DFT results

SnZnO$_{2}$ [#99], at 1 GPa by DFT (LDA) → electron effective mass m* 0.44 m_e
wurtzite silicon carbide, -1.5% uniaxial strain along [11-20] by rev-vdW-DF2 → electron effective mass m* 0.35 m_e; vs measured: unstrained SiC (phase not stated): electron mass = 0.6 m_e (mean value)
Ge$_{8}$SSe$_{5}$Te$_{2}$ [#6] by rev-vdW-DF2 → electron effective mass m* 0.22 m_e
GaAlCu$_{2}$O$_{4}$ [#44], +1% biaxial strain in the (001) plane, other dimensions held by DFT (LDA) → electron effective mass m* 0.52 m_e
SnGeSi$_{14}$ [#111] by DFT-PBEsol (remark: doubtful: the gap is so narrow that the bands may be inverted) → electron effective mass m* 0.26 m_e
MoSSe [#187], -1% uniaxial strain along [11-20] by PBE+D3(BJ) (remark: doubtful) → electron effective mass m* 0.67 m_e
Cs2CdSeSO6 [R3m], at 1.5 GPa by LAK → electron effective mass m* 0.67 m_e
NaK$_{3}$Te$_{2}$O$_{6}$ [#147], -1.2% biaxial strain in the (0001) plane by r2SCAN+D4 → electron effective mass m* 1.17 m_e
In2GaAlN4 [Cm] by revPBE → electron effective mass m* 0.11 m_e
SrCaO$_{4}$ [#12] by DFT-PBEsol (remark: doubtful) → electron effective mass m* 1.42 m_e
Al$_{5}$InN$_{6}$ [#8], +2.4% biaxial strain in the (100) plane by DFT-r2SCAN → electron effective mass m* 0.28 m_e
SnSiO$_{4}$ [#4] by DFT-PBE → electron effective mass m* 0.59 m_e
TaNbO5 [P21/m], at 4 GPa by DFT-PBE → electron effective mass m* 0.55 m_e
InGa$_{5}$N$_{6}$ [#156], -0.5% biaxial strain in the (0001) plane by r2SCAN+rVV10 → electron effective mass m* 0.16 m_e
InGa2N3 [Cm], -1% biaxial strain in the (100) plane by DFT-PBE → electron effective mass m* 0.09 m_e
CdLi$_{6}$O$_{4}$ [#137] by PBEsol+U → electron effective mass m* 0.51 m_e